Computed values

With MEAM (force field), we obtain for TiPd₇ [I4/mmm] a bulk modulus B0 of 189 GPa.

Measurements on undoped ZnSnO3 (R3c) find a band gap of 3.4 eV. Calculations on Pd substituting for Sn in LiNbO3-type ZnSnO3 [R3c] (1 in 8) with DFT (r2SCAN) yield a computed largest gap near EF of 2.133 eV and a computed E_LUMO − E_HOMO of 2.133 eV.

With DFT (r2SCAN), we obtain for the neutral Arᵢ defect in LaPt₂Zn₄ [P4₂/mnm] (28-atom supercell, referenced to the pure elements) an energy of formation of 5.4 eV.

Calculations on the neutral V(Ga) defect in Ag₄GaSn [C2/m] (24-atom supercell, referenced to the pure elements) with hybrid DFT (HSE06) (remark: doubtful: it includes the strain energy of another functional's geometry) yield an energy of formation of 0.8 eV.

With r2SCAN+SOC, we obtain for the (110) surface of VRh₂Ga [P4/mmm] (5.9 Å thick layer) a surface energy of 2.1 J/m^2.

With hybrid DFT (HSE06), we obtain for the (100) surface of GdPd₂Si [Pnma] (11.0 Å thick layer) a computed bandgap of 0.0 eV.

Calculations on the (101) surface of SrCo2Sb2 [I4/mmm] (8.0 Å film) with r2SCAN+rVV10 yield a net spin moment of 0.7 μ_B/atom.

Calculations on ordered Mg₀.₂₅Cd₀.₇₅S₀.₅Se₀.₅ [R3m] with HSE03 yield a computed bandgap of 1.6 eV.

Calculations on the (11-20) surface of LaAgPb [P6₃mc] (9.7 Å thick layer) with HISS+SOC yield a density of states N(E) averaged over approximately EF ± 0.2 eV of 0.143 states/eV per atom.

With DFT-PBEsol, we obtain for the Al(Ge) defect (site 2 of 3) in ZrNi₆Ge₆ [P-31m] (1 out of 18) a substitution energy of -0.6 eV.

With BEEF-vdW, we obtain for the neutral Pt(Ca) defect in CaPt₄Al₆ [P-6m2] (66-atom supercell, referenced to the pure elements) (remark: doubtful: it includes the strain energy of another functional's geometry) an energy of formation of 2.8 eV.

Calculations on the Cu(Ni) defect (site 3 of 3) in Pt₄PdNi₃Ge₈ [Cm] (1 out of 6) with DFT-PBEsol yield a substitution energy of 1.0 eV.

Calculations on Pu₂Ni₂In [P4/mbm] with PBEsol+SOC (remark: not the ground state) yield a density of states N(E) averaged over approximately EF ± 0.2 eV of 2.675 states/eV per atom, a max. atomic spin moment ms of 4.510 μB and a maximum absolute site-resolved orbital moment m_orb of 2.622 μB.

Calculations on the (001) surface of Fe₄Pt₂Pd₃ [C2/m] (15.3 Å thick layer) with r2SCAN+rVV10 yield a density of states N(E) averaged over approximately EF ± 0.2 eV of 0.668 states/eV per atom, a spin polarization near the Fermi level of -65.01 % and a max. atomic spin moment ms of 3.420 μB.

Calculations on the neutral Oᵢ defect in Ba₃Ti₂MnO₉ [P-3m1] (45-atom supercell, referenced to the pure elements) with vdW-DF-C09 (remark: doubtful: it includes the strain energy of another functional's geometry) yield an energy of formation of 1.6 eV.

With hybrid DFT (HSE06), we obtain for ordered LaFeSi₀.₇₅Ge₁.₂₅ [Cm] (remark: doubtful: it includes the strain energy of another functional's geometry) an energy relative to the composition-weighted average of LaFeSi₂ and LaFeGe₂ in their P21/m forms of -11.24 meV/atom.

With hybrid DFT (HSE06), we obtain for the (010) surface of K₂PbSn₂Se₄ [C2/m] (8.3 Å thick layer) a computed bandgap of 2.0 eV.

Calculations on the neutral Bi(Sn) defect in Ba₃Sn₂BiO₉ [P-3m1] (30-atom supercell, referenced to the pure elements) with MACE-MPA-0 (machine-learned potential) yield an energy of formation of 2.0 eV.

With DFT (r2SCAN), we obtain for the neutral V(Li) defect (4-fold site) in Li₃Tl₂Br₅ [C2/m] (30-atom supercell, referenced to the pure elements) an energy of formation of 4.1 eV.

With DFT (r2SCAN), we obtain for the W(Ta) defect (site 2 of 4) in Ta₇Mo [P2/m] (1 out of 28) an a of 2.851 Å, a b lattice parameter of 9.228 Å, a lattice parameter c of 5.448 Å, an average of the 8 shortest interatomic distances from the doping site of 2.800 Å and a relative change in mean atomic volume of -0.455 %.

With SCAN+rVV10, we obtain for the (101) surface of Ti₄Ru₅Si [P4/mmm] (11.9 Å thick layer) a density of states N(E) averaged over approximately EF ± 0.2 eV of 0.361 states/eV per atom.

With rev-vdW-DF2, we obtain for the (110) surface of SrY₄In₅ [P4/mmm] (10.6 Å thick layer) a WF of 3.7 eV.

With DFT (r2SCAN), we obtain for the Cr(Fe) defect in Fe₄PtPd [F-43m] (1 out of 16) (remark: doubtful) a density of states N(E) averaged over approximately EF ± 0.4 eV of 0.551 states/eV per atom, a spin polarization near the Fermi level of -48.02 %, a M_tot per cell of 40.45 μB and a max. atomic spin moment ms of 2.971 μB.

With PET-OMAD-S+D3(BJ) (machine-learned potential), we obtain for YTaIr₂Sb₂ [Pmn2₁] a formation energy from the elements of -0.7 eV/atom.